Computed values

BEEF-vdW predicts that Fe2ScBa3O9 in No. 164 has a calculated band gap of 0.0 eV.
DFT (PBEsol) predicts that GaCu2AuLu4 in No. 166 has a density of states within about 0.2 eV of the Fermi level of 0.601 states/eV per atom, a shear modulus (Hill average) of 38.73 GPa, a Young's modulus (Hill average) of 101.7 GPa, an elastic constant C11 of 148.6 GPa, an elastic constant C12 of 65.01 GPa and an elastic constant C13 of 58.49 GPa.